Compound & Space group & System & Method & Remark & Substitution energy E$_{sub}$ [eV] \\
\hline
Al8C3N4 & R-3m & Mn substituting for Al (next to 1 C and 3 N), 1 in 24 & PET-OMat-S (machine-learned potential) & - & 2.43 \\
inverse Heusler Fe$_{2}$CoGe & - & Bi dopant on a Co site, substitution level 1/8 & r2SCAN & - & 4.28 \\
Mg4Au3Cu & R-3m & Pd substituting for Au (14-fold site), 1 in 12 & WC & doubtful: it includes the strain energy of another functional's geometry & -0.22 \\
TaCo2 & Fd-3m & Re substituting for Co, 1 in 16 & SevenNet-l3i5 (machine-learned potential) & - & -0.07 \\
InGaO$_{3}$ II & - & Be dopant on a Ga site, substitution level 1/6 & HSE06 & doubtful: it includes the strain energy of another functional's geometry & 2.10 \\
ZnSiN2 & I-42d & In substituting for Zn, 1 in 8 & r2SCAN+D3(BJ)-ATM & doubtful: it includes the strain energy of another functional's geometry & 3.17 \\
Ba$_{2}$Au$_{2}$Al$_{6}$Si$_{3}$ & I4mm & Hg dopant on an Al site (next to 1 Al and 4 Au), substitution level 1/12 & SevenNet-l3i5 (machine-learned potential) & - & 0.76 \\
Ti$_{3}$IrCo$_{2}$ & P-3m1 & Mn dopant on a Co site (site 2 of 3), substitution level 1/12 & HSE06 & doubtful: it includes the strain energy of another functional's geometry & 1.54 \\
anatase TiO2 & I41/amd & Bi substituting for Ti, 1 in 10 & MACE-MPA-0 (machine-learned potential) & - & 6.86 \\
In$_{4}$Ga$_{3}$As$_{6}$Sb & Cm & Sn dopant on an As site (site 2 of 6), substitution level 1/18 & PET-OMAD-S+D3(BJ) (machine-learned potential) & - & 1.23 \\
ZrSnS4 & P21 & Sc substituting for Zr, 1 in 4 & PET-OMat-S (machine-learned potential) & - & 0.48 \\
Al$_{4}$P$_{2}$AsSb & Amm2 & Se dopant on an As site, substitution level 1/6 & LDA & doubtful: it includes the strain energy of another functional's geometry & 0.11 \\